In2Ga3Al3Sb8 (indium gallium aluminum antimonide) (P1), neutral O interstitial (O_i), vs. pure elements, 32 atoms/cell; DFT-PBEsol; ΔEf: -2.23 eV
NaYTl2Cl6 (sodium yttrium thallium chloride) (R-3), (10-10) surface plane, 8.7 Å thick film; rVV10; ionization potential: 6.58 eV